Q: What does r2SCAN0 give for cubic MnPd (No. 221)?
A: The spin moment of Mn is 4.47 μB.
As measured, MnPd (P4/mmm) has an ordered moment of 4.4 μB (for Mn, neutron diffraction).

Task: estimate the revPBE result for orthorhombic perovskite NaMnF₃.
Answer: spin moment of Mn 4.21 μB